DFT results

Compound  Space group  Functional  Remark  Result
Ni3Si  Pm-3m  DFT-r2SCAN  not checked against measurements  electron-phonon interaction constant lambda 0.121; transport electron-phonon coupling constant λtr 0.145; logarithmic mean phonon energy, ω_log 18.5 meV
Li2PdAl  F-43m, cubic  RPBE  not checked against measurements  electron-phonon interaction constant lambda 0.369; transport electron-phonon coupling constant λtr 0.383; logarithmic mean phonon energy, ω_log 17.1 meV
Au2Be  I4/mmm, tetragonal  DFT-r2SCAN  not checked against measurements  electron-phonon interaction constant lambda 0.518; a-axis transport EPC constant 0.539; λtr along the c axis 0.565; logarithmic mean phonon energy, ω_log 10.7 meV
Zr4Al3  P6/mmm  RPBE  not checked against measurements  electron-phonon interaction constant lambda 0.305; a-axis transport EPC constant 0.302; λtr along the c axis 0.333; logarithmic mean phonon energy, ω_log 18.7 meV
antifluorite Ir2P  -  DFT-PBEsol  not checked against measurements; the phonons aren't converged; the lattice has imaginary phonons at 295 K in one or more functionals  electron-phonon interaction constant lambda 0.262; transport electron-phonon coupling constant λtr 0.228; logarithmic mean phonon energy, ω_log 13.5 meV
delta-AuSn  P63/mmc  r2SCAN + SOC  not checked against measurements  electron-phonon interaction constant lambda 0.546; a-axis transport EPC constant 0.549; λtr along the c axis 0.626; logarithmic mean phonon energy, ω_log 6.82 meV
Zr2Al  I4/mcm  r2SCAN + SOC  not checked against measurements  electron-phonon interaction constant lambda 0.547; a-axis transport EPC constant 0.553; λtr along the c axis 0.592; logarithmic mean phonon energy, ω_log 15.3 meV